First-principles data

Cu₅In intermetallic (space group P4/mmm) | r2SCAN | Cu 3d orbital occupancy per atom 9.8 | DOS-weighted average of E − EF over occupied Cu 3d states -3.05 eV | In 5s orbital occupancy per atom 1.2 | DOS-weighted average of E − EF over occupied In 5s states -6.48 eV | In 5p orbital occupancy per atom 2.6 | DOS-weighted average of E − EF over occupied In 5p states -4.17 eV
vanadium ruthenium germanide (V₂Ru₅Ge) (space group Pbam) | r2SCAN | Ge 4p orbital occupancy per atom 2.9 | DOS-weighted average of E − EF over occupied Ge 4p states -4.49 eV
Ag₃GaAl₄ intermetallic (space group Pmn2₁) | r2SCAN | Al 3p orbital occupancy per atom 2.2 | DOS-weighted average of E − EF over occupied Al 3p states -4.04 eV
lanthanum copper nitride (La₃CuN) (space group Pnma) | r2SCAN | La 5d orbital occupancy per atom 2.0 | DOS-weighted average of E − EF over occupied La 5d states -1.64 eV | La 4f orbital occupancy per atom 0.2 | DOS-weighted average of E − EF over occupied La 4f states -1.89 eV | Cu 3d orbital occupancy per atom 9.6 | DOS-weighted average of E − EF over occupied Cu 3d states -3.07 eV
silver tantalum sulfide (AgTaS₃) (space group Pnma) | r2SCAN | Ag 4d orbital occupancy per atom 9.7 | band center ε_4d − E_VBM of occupied Ag states -3.48 eV | Ta 5d orbital occupancy per atom 3.6 | S 3p orbital occupancy per atom 4.6 | band center ε_3p − E_VBM of occupied S states -2.84 eV
rubidium potassium tin chloride (RbKSnCl₄) (space group I4mm) | r2SCAN+rVV10 | Rb 4p orbital occupancy per atom 6.0 | band center ε_4p − E_VBM of occupied Rb states -11.67 eV | K 3p orbital occupancy per atom 6.0 | band center ε_3p − E_VBM of occupied K states -14.50 eV | Sn 5s orbital occupancy per atom 1.9 | band center ε_5s − E_VBM of occupied Sn states -5.62 eV
BaRhGa intermetallic (space group P2₁3) | r2SCAN | Ga 4p orbital occupancy per atom 2.3 | DOS-weighted average of E − EF over occupied Ga 4p states -2.22 eV
Nb₂W intermetallic (space group Fmmm) | r2SCAN | Nb 4d orbital occupancy per atom 4.3 | DOS-weighted average of E − EF over occupied Nb 4d states -1.78 eV | W 5d orbital occupancy per atom 4.9 | DOS-weighted average of E − EF over occupied W 5d states -2.21 eV
scandium vanadium molybdenum oxide (Sc₂VMoO₆) (space group R3) | r2SCAN+U | Sc 3d orbital occupancy per atom 1.2 | band center ε_3d − E_VBM of occupied Sc states -4.38 eV | V 3d orbital occupancy per atom 3.1 | band center ε_3d − E_VBM of occupied V states -2.14 eV | Mo 4d orbital occupancy per atom 4.1 | band center ε_4d − E_VBM of occupied Mo states -3.05 eV
CdKICl₂ (space group Cmcm) | r2SCAN+rVV10 | Cl 3p orbital occupancy per atom 5.7 | band center ε_3p − E_VBM of occupied Cl states -1.57 eV
Cd₂HgO₂Cl₂ (space group C2/m) | r2SCAN | Hg 5d orbital occupancy per atom 9.7 | band center ε_5d − E_VBM of occupied Hg states -5.51 eV | Cd 4d orbital occupancy per atom 10 | band center ε_4d − E_VBM of occupied Cd states -6.52 eV | O 2p orbital occupancy per atom 5.2 | band center ε_2p − E_VBM of occupied O states -2.00 eV
C₄H₁₂GaNO (space group P2₁/c) | r2SCAN+rVV10 | Ga 4p orbital occupancy per atom 1.1 | band center ε_4p − E_VBM of occupied Ga states -3.46 eV | C 2p orbital occupancy per atom 3.4 | band center ε_2p − E_VBM of occupied C states -4.30 eV | O 2p orbital occupancy per atom 4.6 | band center ε_2p − E_VBM of occupied O states -2.64 eV
Ba2SrAl2P4 (space group C2/m) | r2SCAN+rVV10 | Ba 5p orbital occupancy per atom 6.0 | band center ε_5p − E_VBM of occupied Ba states -13.51 eV | Al 3p orbital occupancy per atom 1.9 | P 3p orbital occupancy per atom 4.5 | band center ε_3p − E_VBM of occupied P states -2.16 eV
VRb₂Cl₄F₂ (space group C2/m) | r2SCAN+U+rVV10 | F 2p orbital occupancy per atom 5.5 | band center ε_2p − E_VBM of occupied F states -4.22 eV
lanthanum magnesium tin silicide (LaMg₂SnSi) (space group I4mm) | r2SCAN | La 5d orbital occupancy per atom 2.3 | DOS-weighted average of E − EF over occupied La 5d states -2.02 eV | La 4f orbital occupancy per atom 0.2 | DOS-weighted average of E − EF over occupied La 4f states -1.28 eV | Sn 5s orbital occupancy per atom 1.5 | DOS-weighted average of E − EF over occupied Sn 5s states -7.68 eV
SnP₂O₆ (space group P2₁/c) | r2SCAN+rVV10 | O 2p orbital occupancy per atom 5.0 | band center ε_2p − E_VBM of occupied O states -3.96 eV
Mg₅AuIn₄ intermetallic (space group P4/mmm) | r2SCAN | Au 5d orbital occupancy per atom 9.8 | DOS-weighted average of E − EF over occupied Au 5d states -5.19 eV | In 5s orbital occupancy per atom 1.4 | DOS-weighted average of E − EF over occupied In 5s states -5.42 eV | In 5p orbital occupancy per atom 2.8 | DOS-weighted average of E − EF over occupied In 5p states -3.01 eV
LaAg₂In intermetallic (space group P6₃/mmc) | r2SCAN | In 5s orbital occupancy per atom 1.3 | DOS-weighted average of E − EF over occupied In 5s states -5.64 eV | In 5p orbital occupancy per atom 2.4 | DOS-weighted average of E − EF over occupied In 5p states -2.00 eV
neodymium cobalt boride (Nd₃Co₁₁B₄) (space group P6/mmm) | r2SCAN | Nd 5d orbital occupancy per atom 2.5 | DOS-weighted average of E − EF over occupied Nd 5d states -2.87 eV | Co 3d orbital occupancy per atom 7.8 | DOS-weighted average of E − EF over occupied Co 3d states -2.36 eV | B 2p orbital occupancy per atom 2.6 | DOS-weighted average of E − EF over occupied B 2p states -3.89 eV
Ga₃Ca₃Ge₃O₁₄ (space group P321) | r2SCAN | Ge 4p orbital occupancy per atom 1.0 | DOS-weighted average of E − EF over occupied Ge 4p states -3.71 eV | O 2p orbital occupancy per atom 5.0 | DOS-weighted average of E − EF over occupied O 2p states -2.04 eV
In₈Ga intermetallic (space group I4/mmm) | r2SCAN | Ga 4p orbital occupancy per atom 1.7 | DOS-weighted average of E − EF over occupied Ga 4p states -3.47 eV
strontium scandium gallium oxide (Sr₂ScGaO₅) (space group Cmc2₁) | r2SCAN | O 2p orbital occupancy per atom 5.1 | band center ε_2p − E_VBM of occupied O states -1.48 eV
Mn₉Co₄Ga₁₁ intermetallic (space group Cm) | r2SCAN | Ga 4p orbital occupancy per atom 2.5 | DOS-weighted average of E − EF over occupied Ga 4p states -4.03 eV
TaCrCo intermetallic (space group Imma) | r2SCAN | Ta 5d orbital occupancy per atom 4.0 | DOS-weighted average of E − EF over occupied Ta 5d states -2.44 eV | Cr 3d orbital occupancy per atom 5.2 | DOS-weighted average of E − EF over occupied Cr 3d states -2.19 eV | Co 3d orbital occupancy per atom 7.7 | DOS-weighted average of E − EF over occupied Co 3d states -2.55 eV